Calculated properties

LiRhSi in Pnma
functional: r²SCAN
V/N: 14.6 Å^3/atom

LaSbTe in P4/nmm
functional: r²SCAN
V/N: 31.6 Å^3/atom

CuNb2Te4 in P-3m1
functional: r2SCAN+D4
V/N: 24.2 Å^3/atom

Ca3La8Ni8 in R-3m
functional: r²SCAN
V/N: 31.2 Å^3/atom

Cs2LiCo(CN)6 in Fm-3m
functional: r2SCAN+rVV10
V/N: 17.4 Å^3/atom

CrFeB8 in P21/c
functional: PBE
V/N: 7.3 Å^3/atom

Cs2MnV2O6Cl2 in Cmm2
functional: r2SCAN+U
V/N: 21.1 Å^3/atom

Li2PtSb in F-43m
functional: r²SCAN
V/N: 15.7 Å^3/atom

LaCo2B2 in I4/mmm
functional: r²SCAN
V/N: 13.2 Å^3/atom

MgSO3·5H2O in P1, no spin
functional: r2SCAN+rVV10
V/N: 8.7 Å^3/atom

Zn2Ru(CN)6 in P-31m
functional: r²SCAN
V/N: 13.5 Å^3/atom

MnRhSbO6 in P4_2nm
functional: r2SCAN+U
V/N: 10.5 Å^3/atom